r2SCAN predicts that Al6 Fe1 Mn3 Ni2 (Cmmm) (remark: doubtful) has a shear modulus (Hill average) of 87.81 GPa, a Young's modulus (Hill average) of 208.7 GPa, a highest zone-centre vibration of the computed cell of 371.8 cm⁻¹, an energy of mixing from MnFeAl2 and MnNiAl2 in the P4/mmm structure of 0.175 meV/atom, a Poisson's ratio (Hill average) of 0.188 and a longitudinal speed of sound in a polycrystal of 6.438 km/s.
rVV10 predicts that Ge2 I6 Mn1 (C2/m) has a shear modulus (Hill average) of 9.60 GPa, a Young's modulus (Hill average) of 24.80 GPa, a largest spin moment on one atom of 4.515 μB and a Poisson's ratio (Hill average) of 0.291.
MACE-MPA-0 (machine-learned potential) predicts that Al1 Cr8 In1 (P-1) (remark: not the ground state) has a shear modulus (Hill average) of 88.28 GPa, a Young's modulus (Hill average) of 223.7 GPa, a highest zone-centre vibration of the computed cell of 297.3 cm⁻¹, an energy of mixing from Cr4Al and Cr4In in the I4/m structure of 17.91 meV/atom, a Poisson's ratio (Hill average) of 0.267 and a longitudinal speed of sound in a polycrystal of 6.223 km/s.
MACE-MPA-0 (machine-learned potential) gives Pb1 Sn3 Te4 (Cmmm) a shear modulus (Hill average) of 20.46 GPa, a Young's modulus (Hill average) of 51.95 GPa, a Poisson's ratio (Hill average) of 0.270, a longitudinal speed of sound in a polycrystal of 3.119 km/s, a transverse speed of sound in a polycrystal of 1.752 km/s and an elastic Debye temperature of 180.2 K.
PBEsol gives As1 Ga2 In2 Sb3 (P-4m2) a shear modulus (Hill average) of 26.14 GPa, a Young's modulus (Hill average) of 66.75 GPa, an elastic constant C11 of 88.68 GPa, an elastic constant C12 of 22.55 GPa, an elastic constant C13 of 37.70 GPa and an elastic constant C33 of 74.85 GPa.
PET-OMat-S (machine-learned potential) predicts that Co4 Cu1 Zr5 (P4/mmm) has a shear modulus (Hill average) of 35.26 GPa, a Young's modulus (Hill average) of 96.81 GPa, an elastic constant C11 of 174.7 GPa, an elastic constant C12 of 106.8 GPa, an elastic constant C13 of 101.9 GPa and an elastic constant C33 of 170.9 GPa.
MACE-MPA-0 (machine-learned potential) predicts that Al2 Li1 O6 Ta1 (Pnnm) has a shear modulus (Hill average) of 97.42 GPa, a Young's modulus (Hill average) of 244.6 GPa, a Poisson's ratio (Hill average) of 0.255, a longitudinal speed of sound in a polycrystal of 7.331 km/s, a transverse speed of sound in a polycrystal of 4.202 km/s and an elastic Debye temperature of 641.5 K.
PBEsol predicts that Hg2 S1 Se1 Te2 Zn2 (Fmm2) has a shear modulus (Hill average) of 18.70 GPa, a Young's modulus (Hill average) of 50.19 GPa, a highest zone-centre vibration of the computed cell of 261.9 cm⁻¹, an energy of mixing from Hg4SSeTe2 and Zn4SSeTe2 in the I-42m structure of 13.05 meV/atom, a Poisson's ratio (Hill average) of 0.342 and a longitudinal speed of sound in a polycrystal of 3.371 km/s.
PET-OMAD-S (machine-learned potential) gives Hf1 In2 Li2 Zn1 (I4mm) a shear modulus (Hill average) of 30.77 GPa, a Young's modulus (Hill average) of 77.29 GPa, a highest zone-centre vibration of the computed cell of 382.6 cm⁻¹, an energy of mixing from Li2HfZn3 and Li2HfIn3 in the P4/mmm structure of -0.620 meV/atom, a Poisson's ratio (Hill average) of 0.256 and a longitudinal speed of sound in a polycrystal of 3.500 km/s.
EAM (force field) predicts that Ag3 Pt1 (P63/mmc) has a shear modulus (Hill average) of 42.04 GPa, a Young's modulus (Hill average) of 114.4 GPa, an elastic constant C11 of 203.8 GPa, an elastic constant C12 of 117.4 GPa, an elastic constant C13 of 88.10 GPa and an elastic constant C33 of 232.9 GPa.
SevenNet-l3i5 (machine-learned potential) predicts that Cs2 Mg1 Pb1 S3 Se1 (Cm) has a shear modulus (Hill average) of 5.89 GPa, a Young's modulus (Hill average) of 15.69 GPa, a highest zone-centre vibration of the computed cell of 307.9 cm⁻¹, an energy of mixing from Cs2MgPbSe4 and Cs2MgPbS4 in the I-42m structure of 0.980 meV/atom, a Poisson's ratio (Hill average) of 0.333 and a longitudinal speed of sound in a polycrystal of 2.377 km/s.
SevenNet-0 (machine-learned potential) gives Sr5S4Se (C2/m) a shear modulus (Hill average) of 25.85 GPa, a Young's modulus (Hill average) of 65.62 GPa, a Poisson's ratio (Hill average) of 0.269, a longitudinal speed of sound in a polycrystal of 4.671 km/s, a transverse speed of sound in a polycrystal of 2.624 km/s and an elastic Debye temperature of 284.5 K.
PBEsol gives F6 Mg1 Sn1 (Fm-3m) a shear modulus (Hill average) of 38.32 GPa, a Young's modulus (Hill average) of 98.93 GPa, an elastic constant C11 of 193.4 GPa, an elastic constant C12 of 21.48 GPa and an elastic constant C44 of 20.76 GPa.
EAM (force field) predicts that Cu4 Mg1 Ta1 (F-43m) has a shear modulus (Hill average) of 38.26 GPa, a Young's modulus (Hill average) of 101.9 GPa, an elastic constant C11 of 134.5 GPa, an elastic constant C12 of 84.42 GPa, an elastic constant C44 of 50.83 GPa and a Poisson's ratio (Hill average) of 0.332.
MACE-MPA-0 (machine-learned potential) gives Ca1 Ge1 S2 (Pm) a shear modulus (Hill average) of 20.89 GPa, a Young's modulus (Hill average) of 54.29 GPa, a Poisson's ratio (Hill average) of 0.299, a longitudinal speed of sound in a polycrystal of 4.757 km/s, a transverse speed of sound in a polycrystal of 2.546 km/s and an elastic Debye temperature of 298.7 K.
PBEsol gives Ca1 F6 Re1 (R-3) a shear modulus (Hill average) of 10.11 GPa, a Young's modulus (Hill average) of 20.47 GPa, an elastic constant C11 of 20.83 GPa, an elastic constant C12 of -9.10 GPa, an elastic constant C13 of 5.68 GPa and an elastic constant C33 of 27.00 GPa.
PET-OMat-S (machine-learned potential) predicts that Mg1 Pb2 S5 Sn2 (R-3m) has a shear modulus (Hill average) of 26.27 GPa, a Young's modulus (Hill average) of 67.97 GPa, an elastic constant C11 of 80.75 GPa, an elastic constant C12 of 35.05 GPa, an elastic constant C13 of 44.09 GPa and an elastic constant C33 of 88.52 GPa.
SevenNet-0 (machine-learned potential) gives In1 Sc3 Zn2 (P4/mmm) a shear modulus (Hill average) of 14.41 GPa, a Young's modulus (Hill average) of 40.46 GPa, an elastic constant C11 of 82.62 GPa, an elastic constant C12 of 63.97 GPa, an elastic constant C13 of 64.67 GPa and an elastic constant C33 of 80.08 GPa.
PET-OMat-S (machine-learned potential) predicts that Cs2HgGeS4 (C2) has a shear modulus (Hill average) of 4.89 GPa, a Young's modulus (Hill average) of 13.52 GPa, a Poisson's ratio (Hill average) of 0.381, a longitudinal speed of sound in a polycrystal of 2.451 km/s, a transverse speed of sound in a polycrystal of 1.073 km/s and an elastic Debye temperature of 112.9 K.
PET-MAD-S 1.6 (machine-learned potential) predicts that C1 Ti6 Zn2 (P4/mmm) has a shear modulus (Hill average) of 55.05 GPa, a Young's modulus (Hill average) of 143.6 GPa, an elastic constant C11 of 220.4 GPa, an elastic constant C12 of 83.58 GPa, an elastic constant C13 of 90.69 GPa and an elastic constant C33 of 148.8 GPa.
SevenNet-l3i5 (machine-learned potential) gives Ti1 Y4 Zn6 Zr1 (C2/m) a shear modulus (Hill average) of 26.42 GPa, a Young's modulus (Hill average) of 70.61 GPa, a Poisson's ratio (Hill average) of 0.336, a longitudinal speed of sound in a polycrystal of 4.277 km/s, a transverse speed of sound in a polycrystal of 2.123 km/s and an elastic Debye temperature of 257.4 K.
PET-OMat-S (machine-learned potential) gives Nb1 Si1 W1 (Fmmm) a shear modulus (Hill average) of 123.0 GPa, a Young's modulus (Hill average) of 313.8 GPa, a Poisson's ratio (Hill average) of 0.275, a longitudinal speed of sound in a polycrystal of 6.040 km/s, a transverse speed of sound in a polycrystal of 3.362 km/s and an elastic Debye temperature of 447.0 K.
MACE-MPA-0 (machine-learned potential) predicts that Mo1 Ni3 (P63/mmc) has a shear modulus (Hill average) of 87.54 GPa, a Young's modulus (Hill average) of 229.9 GPa, an elastic constant C11 of 327.4 GPa, an elastic constant C12 of 144.3 GPa, an elastic constant C13 of 139.6 GPa and an elastic constant C33 of 345.4 GPa.
PET-MAD-S 1.6 (machine-learned potential) predicts that Cs2 In1 S4 Sc1 (P-3m1) has a shear modulus (Hill average) of 24.16 GPa, a Young's modulus (Hill average) of 62.14 GPa, an elastic constant C11 of 80.86 GPa, an elastic constant C12 of 35.45 GPa, an elastic constant C13 of 27.10 GPa and an elastic constant C33 of 94.94 GPa.